{"compound": "Al2SiCN2", "space_group": "Imm2, no. 44", "method": "r2SCAN", "magnetic moment per atom [Bohr magnetons per atom]": 0.0}
{"compound": "V2WOs", "space_group": "Fm-3m, no. 225", "method": "r2SCAN", "magnetic moment per atom [Bohr magnetons per atom]": 0.0}
{"compound": "ZnC2O4", "space_group": "P21/c, no. 14", "method": "r2SCAN+D4", "magnetic moment per atom [Bohr magnetons per atom]": 0.0}
{"compound": "half-Heusler HfPdSn", "method": "r2SCAN", "magnetic moment per atom [Bohr magnetons per atom]": 0.0}
{"compound": "Ag5O2", "space_group": "R-3m, no. 166", "method": "r2SCAN", "magnetic moment per atom [Bohr magnetons per atom]": 0.0}
{"compound": "Zn3AlSbTe3", "space_group": "R3m, no. 160", "method": "r2SCAN+rVV10", "magnetic moment per atom [Bohr magnetons per atom]": 0.0}
{"compound": "ScSn4Nb3O13", "space_group": "P1, no. 1", "method": "r2SCAN", "magnetic moment per atom [Bohr magnetons per atom]": 0.0}
{"compound": "CuInAl4S8", "space_group": "R3m, no. 160", "method": "r2SCAN+rVV10", "magnetic moment per atom [Bohr magnetons per atom]": 0.0}
{"compound": "K3Cu3Ta2S8", "space_group": "C2/c", "method": "r2SCAN+rVV10", "magnetic moment per atom [Bohr magnetons per atom]": 0.0}
{"compound": "MoO2-type TcO2", "method": "r2SCAN", "magnetic moment per atom [Bohr magnetons per atom]": 0.0}
{"compound": "BaSrBiSb2", "space_group": "Imm2", "method": "r2SCAN+rVV10", "magnetic moment per atom [Bohr magnetons per atom]": 0.0}
{"compound": "BiSb3O6", "space_group": "P-1, no. 2", "method": "r2SCAN+rVV10", "magnetic moment per atom [Bohr magnetons per atom]": 0.0}
{"compound": "BaMg(O2)2", "space_group": "I41/amd, no. 141", "method": "r2SCAN", "magnetic moment per atom [Bohr magnetons per atom]": 0.0}
{"compound": "Bi2CdS4", "space_group": "Fd-3m, no. 227", "method": "r2SCAN+D4", "magnetic moment per atom [Bohr magnetons per atom]": 0.0}
{"compound": "Na3DyCl6", "space_group": "P21/c, no. 14", "method": "r2SCAN+rVV10", "remark": "4f moments left out", "magnetic moment per atom [Bohr magnetons per atom]": 0.0}
{"compound": "Sr2Y5As4", "space_group": "P-3m1", "method": "PBEsol", "magnetic moment per atom [Bohr magnetons per atom]": 0.0}
{"compound": "ScTh2Te4", "space_group": "C2/m, no. 12", "method": "r2SCAN+rVV10", "magnetic moment per atom [Bohr magnetons per atom]": 0.1}
{"compound": "As2O3Te2Cl8", "space_group": "P-3, no. 147", "method": "r2SCAN+rVV10", "magnetic moment per atom [Bohr magnetons per atom]": 0.0}
{"compound": "TiTaH3", "space_group": "Pmm2, no. 25", "method": "PBEsol", "magnetic moment per atom [Bohr magnetons per atom]": 0.0}
{"compound": "KBiTi2O6", "space_group": "P1, no. 1", "method": "r2SCAN", "magnetic moment per atom [Bohr magnetons per atom]": 0.0}
{"compound": "(SCl2)(I2)", "space_group": "P2/c, no. 13", "method": "rev-vdW-DF2", "magnetic moment per atom [Bohr magnetons per atom]": 0.0}
{"compound": "B2 ScPt", "method": "PBEsol", "magnetic moment per atom [Bohr magnetons per atom]": 0.0}
{"compound": "NbWO5(OH)", "space_group": "P1, no. 1", "method": "r2SCAN+rVV10", "magnetic moment per atom [Bohr magnetons per atom]": 0.0}
{"compound": "LiAlB4", "space_group": "P6/mmm, no. 191", "method": "r2SCAN", "magnetic moment per atom [Bohr magnetons per atom]": 0.0}
{"compound": "ScIr3C", "space_group": "Pm-3m, no. 221", "method": "r2SCAN", "magnetic moment per atom [Bohr magnetons per atom]": 0.0}
{"compound": "MgMoO4", "space_group": "Cmcm, no. 63", "method": "r2SCAN", "magnetic moment per atom [Bohr magnetons per atom]": 0.0}
{"compound": "BaTlGa", "space_group": "P63mc, no. 186", "method": "r2SCAN", "magnetic moment per atom [Bohr magnetons per atom]": 0.0}
{"compound": "NbSiAs", "space_group": "P4/nmm", "method": "r2SCAN", "magnetic moment per atom [Bohr magnetons per atom]": 0.0}
{"compound": "Cs4CuAgP2", "space_group": "C2/m, no. 12", "method": "r2SCAN", "magnetic moment per atom [Bohr magnetons per atom]": 0.0}
{"compound": "ScHfReC3", "space_group": "P-6m2, no. 187", "method": "r2SCAN", "magnetic moment per atom [Bohr magnetons per atom]": 0.0}
{"compound": "Ca5Au2", "space_group": "C2/c, no. 15", "method": "r2SCAN+rVV10", "magnetic moment per atom [Bohr magnetons per atom]": 0.0}
{"compound": "Cu3Te2", "space_group": "P4mm, no. 99", "method": "r2SCAN+rVV10", "magnetic moment per atom [Bohr magnetons per atom]": 0.0}